crystal & system & method & remark & work function [eV] & change in work function from the unmodified surface [eV] \\
\hline
H/Rh(100) with 20.9 H atoms nm⁻² adsorbed on the originally clean surface & 1.15 nm² cell & r2SCAN+rVV10 & its electronic state is in doubt; r2SCAN+rVV10's magnetism here may be an artefact; this method missed its lab check on level shifts & 5.50 & 0.29 \\